First-principles data

| Compound | Symmetry | Functional | Maximum atom-resolved spin moment [Bohr magnetons] |
|---|---|---|---|
| Cs2MnCl6 | Fm-3m | HSE03 | 3.238 |